Crystal & Symmetry & Case & Functional & Result \\
\hline
trigonal NaTa$_3$N$_4$ & P$\bar{3}$m1 & - & r²SCAN & compression modulus 209 GPa \\
orthorhombic ordered CsTe$_{0.75}$Se$_{0.25}$ & Cmmm & - & r²SCAN+rVV10 & shear modulus 10 GPa; tensile modulus 24 GPa \\
hexagonal ordered SrGa$_{0.5}$Al$_{0.5}$ & P6$_3$/mmc & - & r²SCAN+rVV10 & total magnetic moment per atom 0.00 μB/atom \\
C14 CeOs$_2$ & P6$_3$/mmc & (10$\bar{1}$1)-oriented surface & r²SCAN & surface formation energy 2.05 J m-2 \\